First-principles data

Task: estimate the PBEsol on rescaled r2SCAN geometries result for the substitutional Mn-P pair (both on Cu sites) in copper (Cu) (space group Fm-3m) (108-site supercell, 3.59 Å apart, on lattice sites 3.57 Å apart, sharing 4 host neighbours) (remark: the same calculation in r2SCAN missed its lab check on indium's pairs in Cu and Ag).
Answer: pair binding energy (positive when binding is favorable) -0.031 eV

Task: estimate the PBEsol on rescaled r2SCAN geometries result for the interstitial-substitutional C-P pair (P on the Mo site) in molybdenum (Mo) (space group Im-3m) (108-site supercell, 3.54 Å apart, sharing 2 host neighbours, C beside 6 Mo) (remark: not checked against measurements; the interaction reaches far, so further shells and periodic images may matter).
Answer: pair binding energy (positive when binding is favorable) 0.117 eV

Task: estimate the r2SCAN meta-GGA result for interstitial N paired with Al substituting for Ru in ruthenium (Ru) (space group P63/mmc) (96-site supercell, 3.36 Å apart, sharing 3 host neighbours, N beside 6 Ru) (remark: not checked against measurements; the interaction reaches far, so further shells and periodic images may matter).
Answer: pair binding energy (positive when binding is favorable) 0.197 eV